DFT results

We ran r²SCAN+rVV10 on rescaled r²SCAN geometries on the bound S–vacancy pair, with the vacancy on the Ir site, in IrSi (space group Pnma, orthorhombic) (remark: not checked against measurements) and found that its common logarithm of the vacancy content per matrix atom that puts half of the S in S–vacancy complexes at 100 °C is -33.0, its common logarithm of the vacancy content per matrix atom that puts half of the S in S–vacancy complexes at 400 °C is -18.6 and its common logarithm of the vacancy content per matrix atom that puts half of the S in S–vacancy complexes at 800 °C is -12.0.